Computed values

When Al(N(CH₃)₂)2 + Ti(CH₃)Cl₃ → Al(N(CH₃)₂)2Cl + Ti(CH₃)Cl₂ (all species adsorbed, γ-TiAl(110), Al termination) is calculated with optB88-vdW//rev-vdW-DF2 (remark: this method puts whole depositions too far uphill), the reaction energy with each species adsorbed separately is 0.12 eV. When the reaction NH2N* → NHN* + H* on Mo(111) is calculated with RPBE//rev-vdW-DF2 (remark: not checked against measurements), the reaction energy with each species adsorbed separately is -0.23 eV. When the reaction AlH(N(CH3)2)2* → Al(N(CH3)2)2* + H* on Al-terminated θ-CuAl2(001) is calculated with optB88-vdW//rev-vdW-DF2 (remark: this method puts whole depositions too far uphill), the reaction energy with each species adsorbed separately is 0.35 eV. When CH₃NH₂* dissociation into CH₃* + NH₂* on the silicon-terminated (210) surface of HfSi (b < c < a setting) is calculated with RPBE//rev-vdW-DF2 (remark: not checked against measurements), the reaction energy with each species adsorbed separately is 0.49 eV. We ran RPBE//rev-vdW-DF2 on cleavage of hydrogen from surface-bound SiHI₃, with SiI₃ and H both staying adsorbed, on tetragonal WSi₂(112) terminated by silicon (remark: not checked against measurements; a pose with a barely broken bond is lower) and found that its reaction energy with each species adsorbed separately is -1.43 eV. We ran RPBE//rev-vdW-DF2 on the reaction NH2* + O* → NH* + OH* on Al/Ir-terminated IrAl(110) (remark: not checked against measurements) and found that its reaction energy with each species adsorbed separately is 0.27 eV. When the reaction Ta(CH3O)2(NH)* → Ta(CH3O)(NH)* + CH3O* on N-terminated ε-TaN(10-11) is calculated with optB88-vdW//rev-vdW-DF2 (remark: this method puts whole depositions too far uphill), the reaction energy with each species adsorbed separately is 0.18 eV. When the formation of Al(N(CH₃)₂)* and Br* from Al(N(CH₃)₂)Br* on the Al-terminated (110) facet of Al₃Ta is calculated with RPBE//rev-vdW-DF2 (remark: this method puts whole depositions too far uphill), the reaction energy with each species adsorbed separately is 0.67 eV. When the reaction Mo(PhEt)(PhEt·H)* + H2 → MoH(PhEt)* + PhEt·H2 on amorphous SiO2 with 4.1 OH per nm², carrying the product of O-H* + Mo(PhEt)2 → O-Mo(PhEt)(PhEt·H)* (1.45 nm² cell) is calculated with ωB97M-V//r²SCAN+rVV10 (remark: not checked against measurements; one patch of a glass that a learned potential made; the precursor's own reaction is doubtful; the slab has a lower form), the reaction energy before product desorption, relative to the separated reactants is 0.57 eV, the overall reaction energy, separated reactants to separated products is 1.69 eV and the energy required to desorb the gaseous product is 1.12 eV. When the reaction HexSH → C6H13S* + H* (by S-H scission, on the surface's metal atoms; HexSH = hexanethiol) on bare (100) face of TiN (1.16 nm² cell) is calculated with RPBE//r²SCAN+rVV10 (remark: not checked against measurements), the reaction energy to the adsorbed products relative to the separated reactants (annealed surface) is 0.21 eV. We ran rev-vdW-DF2 on the elementary step cyclo[C(CCH)CCHCHCH]* + O* -> cyclo[C(CCH)CCCHCH]* + OH* on the Ir(211) surface (remark: not checked against measurements) and found that its reaction energy with each species adsorbed separately is 0.76 eV. When Ru(cyclo-C(CH₂CH₂)CHCHCHCHCH)* → Ru* + cyclo-C(CH₂CH₂)CHCHCHCHCH* on Ru(101̄5) is calculated with rev-vdW-DF2 (remark: this method puts whole depositions too far uphill), the reaction energy with each species adsorbed separately is 0.23 eV.